First-principles data

Within PBEsol + Landauer transport, O at the Σ3 (112)[1-10] symmetric tilt grain boundary (coherent twin) in bcc Mo (interstitial, 1.37 solute atoms per nm²) (remark: the same calculation in r2SCAN missed its lab check on pure metals' clean boundaries; may not be converged) is found to have an additional specific resistance due to the solute of 0.078 fΩ m², a RA of 0.726 fΩ m², an average reflection probability R of 47.4 % and a ballistic Landauer conductance per unit area of 0.6526 ×10¹⁵ S/m².

Within scalar-relativistic r²SCAN, the isolated neutral Tc–Tl diatomic system (lowest electronic state found, head-on collision, by centre-of-mass energy) (remark: not checked against measurements; r2SCAN's free Tc atom has a configuration that isn't the lowest in CCSD(T); lacks spin-orbit coupling, which matters here) is found to have a r_min at 1 eV of 2.090 angstrom, a r_min at 3 eV of 1.983 angstrom, a r_min at 10 eV of 1.788 angstrom, a r_min at 30 eV of 1.545 angstrom and a r_min at 100 eV of 1.247 angstrom.

Within ωB97M-V/SMD//B3LYP-D4, Ga–O bond scission in Ga(OH)2(H2O)-OGa(OH)2(H2O), a molecular model of Ga2O3, via acidic hydrolysis with H3O⁺ in water (3 further explicit waters, etchant at 1 mol/L, hydrolysis) (remark: this method missed its lab check; the metal has fewer neighbors than in many solids, so may react far more easily than its film; the metal may hold too few waters; ωB97M-V's barriers on metals are below measured ones; forms with a further bridge, which can be much lower, were left out) is found to have a ΔG‡(25 °C, largest rise from reactants or any earlier minimum) of 36.7 kJ/mol and a per-bond log10 TST rate (rate in s⁻¹) for 1 M etchant at T = 25 °C of 6.4.

Within PBEsol, Hf2Ni2Sn (P4/mbm, No. 127) (r2SCAN structure) is found to have a Sharvin conductance per unit area through the (001) plane of 0.700 ×10¹⁵ S/m², a Sharvin conductance per unit area through the (100) plane of 0.277 ×10¹⁵ S/m², a Sharvin conductance per unit area through the (110) plane of 0.266 ×10¹⁵ S/m², a Sharvin conductance per unit area through the (101) plane of 0.647 ×10¹⁵ S/m² and a Sharvin conductance per unit area through the (111) plane of 0.607 ×10¹⁵ S/m².

gaseous AlMe2(NH3) (name: amminedimethylaluminium) was studied in CCSD(T)//ωB97X-D3(BJ) (remark: not checked against measurements), where its first vertical ionization energy equals 5.88 eV, its first adiabatic ionization energy equals 4.92 eV, its EA_adiab equals 0.39 eV and its vertical photodetachment energy of the anion equals 0.57 eV.

gaseous ZrMeCl3 (name: trichloro(methyl)zirconium) was studied in ωB97M-V//ωB97X-D3(BJ), where its Zr 4d character of the added electron's orbital in the geometry-optimised anion equals 74 %, its Cl 3p character of the added electron's orbital in the geometry-optimised anion equals 9 %, its Zr 5s character of the added electron's orbital in the geometry-optimised anion equals 9 %, its weight of the relaxed anion's excess-electron orbital outside the span of the occupied free-atom shells equals 7 % and its r.m.s. radius of the attached electron's orbital in the geometry-optimised anion equals 1.6 angstrom.

the reaction Ru(CH2CHCHCH2)(PhEt)(g) + 12 NH3(g) → Ru(s) + 12 HCN(g) + 20 H2(g) (PhEt: ethylbenzene) was studied in rev-vdW-DF2 (remark: this method missed its lab check, putting depositions too far uphill), where its reaction energy (electronic) equals 25.45 eV, its reaction free energy at 200 °C with each gas at 1 bar equals 8.66 eV, its reaction free energy at 300 °C with each gas at 1 bar equals 6.12 eV and its reaction free energy at 400 °C with each gas at 1 bar equals 3.52 eV.

Chevrel-phase AgMo6S8 (r2SCAN structure) was studied in r²SCAN with spin–orbit coupling + Boltzmann transport with a constant mean free path (remark: the same calculation in r2SCAN missed its lab check), where its ordinary Hall effect (OHE) coefficient in a weak a-axis magnetic field at 295 K (negative for electrons) equals -0.713 ×10⁻¹⁰ m³/C, its ordinary Hall coefficient R_0 in the low-field limit (T = 295 K, H ∥ c, negative for electrons) equals -0.888 ×10⁻¹⁰ m³/C and its ordinary ⟨R_H⟩ (295 K, B → 0, orientation average) equals -0.771 ×10⁻¹⁰ m³/C.

Within ωB97M-V//ωB97X-D3(BJ), the gas-phase reaction e + Sn(SH)4 → SH⁺ + Sn(SH)3 + 2e (remark: not checked against measurements) is found to have a 0 K thermochemical limit for the reaction of 13.28 eV.

A Fe-for-Ga substitution in monoclinic Ga2O3 (octahedral Ga site, charge +2, 3 unpaired electrons, no free-carrier scattering, 1e20 defects/cm³, 300 K, relaxation-time approximation) was studied in r²SCAN + T-matrix and Boltzmann transport (remark: this method missed its lab check on dopants that give free carriers; the defect's scattering is probably a little low; leaves out scattering by the defect's spin or reorientation; the change in the bonds probably reaches beyond the atoms calculated), where its cut-off frequency below which phonon modes account for 50% of the lattice heat conduction equals 2.1 THz and its phonon MFP at 50% thermal conductivity accumulation equals 81 nm.

Within rev-vdW-DF2, F_Mo defect at a depth of 4.6 Å in Mo/Si-terminated tetragonal MoSi2(110) (F relaxes off the site) is found to have a height of the fluorine atom over the uppermost atoms of the pristine surface of -4.56 angstrom, a F off-centering distance of 1.17 angstrom, a F–Si nearest-neighbour distance of 1.72 angstrom, a q_Bader(F) of -0.94 e and a maximal displacement magnitude among host atoms of 0.26 angstrom.

Within PBE0-D3(BJ)//ωB97X-D3(BJ), the gas-phase dissociation MoO2(NMe2) → MoO(NMe2) + O (remark: not checked against measurements) is found to have a dissociation energy at 0 K of 6.43 eV.

The band of the Si-Si stretch of SiH2 bonded to two Si (mixed with the Si-Si stretch of SiH3 bonded to Si; motion of the slab's own bonds; one mode per cell) at the reacting site after the step Si2H6(g) → Si2H5* + H* (at two bonded surface atoms (bare Si and bare Si)) on otherwise H-covered Si(110) (1.3 nm² cell) was studied in rev-vdW-DF2 (remark: the product may have lower forms), where its ⟨d⟩ of the stretching bonds equals 2.371 angstrom.

wurtzite GaN co-doped with Be (16.7% of cation sites) and Sn (16.7% of cation sites) (stress-free, one quasi-random Ga32Be8Sn8N48 cell, uniform polarization reversal through the layered hexagonal structure) was studied in r²SCAN+rVV10, where its V/N_cation at the transition state equals 22.59 Å3, its transition-state c/a ratio equals 1.492 and its theoretical E_g (at the transition state) equals 0.76 eV.

Within HSE06 on r²SCAN geometries, an O atom (bonded to 3 In; 2.08 Å from the defect) at interstitial H (charge -1; as a hydroxyl; nearest metals Zn at 2.3 Å, In at 2.4 Å, In at 2.7 Å, In at 2.8 Å and In at 3.0 Å) in amorphous In-Ga-Zn oxide (In:Ga:Zn = 3:1:2) (remark: such values missed their lab check; a learned potential made the glass; metals trap two of the electrons, and in HSE06 such forms are almost never as stable as charge +1; includes a lasting rearrangement of the glass) is found to have an electric quadrupole coupling constant C_Q of the O-17 nucleus of 5.89 MHz.

A Pt-for-Ga substitution in zinc-blende AsGa (F-43m, No. 216) (net spin 2 μB at charge +1 and 3 μB at charge 0) was studied in HISS (remark: the spin is unsure; such values missed their lab check), where its E_em^vert (e⁻ capture, initial q = +1) equals 1.39 eV, its Franck-Condon photoionization energy for electron release from charge 0 equals 1.63 eV, its vertical optical emission energy, defect to valence band, charge 0 before capture equals 0.09 eV and its Franck-Condon photoionization energy for hole release from charge +1 equals 0.32 eV.

The reaction N-H* + Mo(NtBu)2(NMe2)2 → N-Mo(NtBu)2(NMe2)* + HNMe2 (Mo(NtBu)2(NMe2)2 = bis(tert-butylimido)bis(dimethylamido)molybdenum) at a full inhibitor layer of butanal (bound by butanal → C4H8O*; 0.9 per nm²) on amorphous Si3N4 with 4.3 NH2 and 4.3 NH per nm² (1.16 nm² cell) was studied in ωB97M-V//r²SCAN+rVV10 (remark: not checked against measurements; crowded by its periodic images; its edge-sharing tetrahedra may be unusually reactive; one patch of a glass that a learned potential made; the slab has a lower form), where its transition-state energy relative to the adsorbed state equals 1.03 eV.

Within scalar-relativistic ωB97M-V, an isolated pair of neutral Li and Pt atoms (lowest electronic state found, head-on collision, by centre-of-mass energy) (remark: not checked against measurements) is found to have a r_min at 300 eV of 0.539 angstrom, a r_min at 1000 eV of 0.3553 angstrom and a r_min at 3000 eV of 0.2226 angstrom.

Within PBE0-D3(BJ)//ωB97X-D3(BJ), the gas-phase DEA reaction TiClBr + e⁻ → TiBr + Cl⁻ (remark: not checked against measurements) is found to have a 0 K thermochemical limit for the reaction of 1.41 eV.

3C-SiC (space group F-43m) with 1.56% of the Si atoms replaced by Te (7.6×10²⁰ cm⁻³) (periodic array of neutral dopants, at the undoped r2SCAN lattice, no spin-orbit coupling) was studied in TASK on r²SCAN geometries (remark: not checked against measurements), where its Fermi level position above the CBM equals 0.653 eV.

A Mg atom (bonded to 4 C, and to 3 Ir of the surface) of intact adsorbed MgCp2 on bare Ir(111) (coverage 0.98 per nm²) was studied in PBEsol ΔSCF on r²SCAN+rVV10 geometries (remark: its lab check passed, but had no case like this; partly dissociated, with a bond stretched by over 18%; its calibration, in a metal, may not carry over), where its binding energy E_b of the magnesium 2p3/2 level with respect to the Fermi energy after calibration to one experimental line equals 50.22 eV.

Ti at a substitutional site in Cu (Fm-3m, No. 225) was studied in r2SCAN, where its Ti Bader charge equals 1.41 e, its magnetic moment on the Ti atom equals 0.0 Bohr magnetons, its Ω_rel equals 5.2 Å3 and its closest Ti-Cu contact equals 2.57 angstrom.

Within HSE06 on r²SCAN geometries, an O atom (bonded to 1 Ga and 3 Zn at 1.90 to 2.24 Å) in a-GaZnO (Ga:Zn = 1:2) (defect-free, quenched sample 2) (remark: such values missed their lab check; a learned potential made the glass) is found to have an electric quadrupole coupling constant C_Q of the O-17 nucleus of -2.74 MHz.

Within HSE06 (relaxed in HSE06), a substitutional nitrogen impurity (N_O) in an amorphous oxide of In and Zn in the atomic ratio 1:5 (at an O site originally bonded to Zn at 1.96 Å, Zn at 1.99 Å, Zn at 2.01 Å, Zn at 2.09 Å) (remark: a learned potential made the glass; not checked against measurements, and a related check on crystals missed; the RPA puts such levels lower in energy; one site in one model) is found to have an E_c − ε(-/+) of 0.55 eV.

The reaction O-SiH2(NEt2)* + H2O → O-SiH2(OH)* + HNEt2 (co-reactant's ligand exchange; following O-H* + SiH2(NEt2)2 → O-SiH2(NEt2)* + HNEt2; the grafted Si is bonded to one O of the surface) on low-cristobalite SiO2(101) with 4.9 single silanol groups per square nanometre (1.63 nm² cell) was studied in r²SCAN+rVV10 (remark: the saddle covers only part of the step), where its ZPE correction to the activation barrier, relative to the adsorbed state equals -0.01 eV and its ZPE correction to the transition state energy, referenced to the separated reactants equals 0.12 eV.

Within optB88-vdW//rev-vdW-DF2, the reaction Al(hfac)(CH3)* → Al(CH3)* + hfac* on Al-terminated θ-CuAl2(001) (hfac: hexafluoroacetylacetonate) (remark: the same calculation in rev-vdW-DF2 missed its lab check; the saddle has no imaginary mode on a rigid slab; the barrier may be too low, as DFT didn't follow the whole path) is found to have an activation energy from the adsorbed reactant of 1.62 eV.

interstitial H in amorphous In-Ga oxide (In:Ga = 3:1) (180-atom sample no. 1) was studied in HSE06 + transition-state theory with r²SCAN prefactors (remark: a learned potential made the glass; the activation energy is too high, to judge by measurements), where its lg(D / cm² s⁻¹) at 100 °C for q = +1 equals -18.0, its lg(D / cm² s⁻¹) at 200 °C for q = +1 equals -14.5, its lg(D / cm² s⁻¹) at 300 °C for q = +1 equals -12.2 and its lg(D / cm² s⁻¹) at 400 °C for q = +1 equals -10.6.

Within scalar-relativistic ωB97M-V, an isolated pair of neutral Si and Ti atoms (lowest electronic state found, relative to the separate atoms) (remark: not checked against measurements) is found to have an interaction energy at a separation of 0.15 Å of 10704.9 eV, an interaction energy at a separation of 0.2 Å of 6125.4 eV, an interaction energy at a separation of 0.25 Å of 3881.6 eV, an interaction energy at a separation of 0.3 Å of 2663.6 eV, an interaction energy at a separation of 0.35 Å of 1828.6 eV and an interaction energy at a separation of 0.4 Å of 1280.5 eV.

a 3-layer stack of α-In2Se3 (fourfold side down) in AbBcA BaAcB AbBcA stacking (sites lettered from the bottom, anions in capitals) was studied in rev-vdW-DF2 (remark: not checked against measurements; rough, as the gap is nearly or fully closed), where its E_v vs. top-surface vacuum level equals -6.482 eV and its energy of the conduction band bottom with the top-side vacuum level set to zero equals -6.564 eV.

CH3N(CH2)CH2* → CH3N(CH)CH2* + H* on Al/Rh-terminated RhAl(110) was studied in optB88-vdW//rev-vdW-DF2 (remark: not checked against measurements), where its energy of reaction with all species adsorbed separately equals 0.15 eV.

Within RPBE//rev-vdW-DF2, CH3CH2CH2CH2 adsorbed on Ru/Si-terminated CsCl-type RuSi(110) (remark: the same calculation in rev-vdW-DF2 missed its lab check) is found to have a formation energy ΔE_f with respect to gaseous CH4 and H2 of 3.61 eV.

3C-SiC (F-43m) with In on 0.926% of the C sites (4.5×10²⁰ cm⁻³) (periodic array of neutral dopants, at the undoped r2SCAN lattice, no spin-orbit coupling) was studied in LAK on r²SCAN geometries (remark: not checked against measurements), where its theoretical doping-induced change in the separation of the host-like conduction and valence band edges equals 0.059 eV.